In5GaSb6 (C2), (100) surface, 6.8 Å film
functional: r²SCAN+D4
IP: 4.78 eV